Computed values

Calculations on CoPtSnU$_{2}$ (Pmc2$_{1}$) with r2SCAN+SOC (remark: doubtful) yield a net moment of 0.18 μB per atom.